| crystal | symmetry | system | functional | remark | result |
|---|---|---|---|---|---|
| Al₄In₃MgSr₂ | #115 | Sn_{Al} center (site 1 of 3), 1 out of 16 | DFT (r2SCAN) | - | unit-cell edge length a 4.626 Å; lattice parameter c 11.85 Å; average distance from the impurity site to the 4 nearest atoms 2.924 Å; change in cell volume per atom 1.275 % |
| ordered TiAuAl₀.₅In₀.₅ | #38 | - | r2SCAN+D3(BJ)+SOC | - | V/N 17 Å³/atom |
| ordered W₀.₈Mo₀.₂S₁.₄Se₀.₆ | #8 | neutral V_{W} center (site 2 of 4), vs. pure elements, 30 atoms/cell | DFT (r2SCAN) | doubtful: it includes the strain energy of another functional's geometry | defect formation enthalpy ΔHf 5.6 eV |
| Ga₂Co₂Y (100) surface | #139 | 4.0 Å thick layer | PBEsol+SOC | - | density of electronic states g(E) within roughly 0.2 eV on either side of the Fermi level 1.015 states/eV per atom; maximum local spin moment 0.733 μ_B; maximum absolute local orbital moment 0.048 μ_B |
| Bi₂Si₃O₉ | #176 | Sr_{Bi} center, 1 out of 4 | r2SCAN+D3(BJ) | - | total magnetization of the cell 1 μ_B; maximum local spin moment 0.166 μ_B |
| AlZn₂Rh₄Hf | #123 | Ag_{Rh} center, 1 out of 16 | DFT (r2SCAN) | - | density of electronic states g(E) within roughly 0.4 eV on either side of the Fermi level 0.199 states/eV per atom |
| VTaB₄ (112̄0) surface | #191 | 6.1 Å thick layer | optB88-vdW | - | density of electronic states g(E) within roughly 0.2 eV on either side of the Fermi level 0.268 states/eV per atom |
| L12 trinickel aluminide (311) surface | - | 6.4 Å thick layer | DFT (PBEsol) | - | magnetic moment 0.2 μB/atom |
| CaLiAs (100) surface | #129 | 10.5 Å thick layer | LAK | doubtful: it includes the strain energy of another functional's geometry | surface energy γ 0.9 J/m^2 |
| MgPd3P | P21/m | - | vdW-DF-C09 | doubtful: it includes the strain energy of another functional's geometry | formation energy from the elements -0.5 eV atom⁻¹ |
| RuLa₂NaO₆ | #14 | Sr_{La} center, 1 out of 8 | DFT (r2SCAN) | not the ground state | unit-cell edge length a 5.604 Å; b lattice parameter 5.920 Å; lattice parameter c 9.754 Å; average distance from the impurity site to the 8 nearest atoms 2.657 Å; change in cell volume per atom -0.139 % |
| GaVMgO₄ | #74 | Ni_{V} center, 1 out of 4 | DFT (r2SCAN) | doubtful: the cells may differ in a second way, such as a distortion that only some of them made, so their differences needn't come from the stated change | ΔE_sub 2.8 eV |
| In₄GeS₃ (100) surface | #59 | 11.1 Å thick layer | DFT (r2SCAN) | - | surface energy γ 0.3 J/m^2 |
| Au₃Ni₈Sc | #160 | neutral V_{Ni} center (site 2 of 4), cell size N_atoms = 36 | DFT (PBEsol) | - | density of electronic states g(E) within roughly 0.4 eV on either side of the Fermi level 1.181 states/eV per atom |
| IrAsTe | #198 | O_{As} center, 1 out of 8 | rSCAN | doubtful: the moment doesn't fit the electron count, so bands are partly filled on this k-mesh | total magnetization of the cell 0.778 μ_B; maximum local spin moment 0.181 μ_B |
| TaCrGe | - | (10-10) film, about 12 Å thick (on the ordered crystal's own axes), with W for the outermost Ta | PBEsol+DMFT | - | highest long-lived on-site d-electron moment in the paramagnetic (PM) phase 2.532 μ_B; maximum instantaneous local moment of a d shell 3.077 μ_B |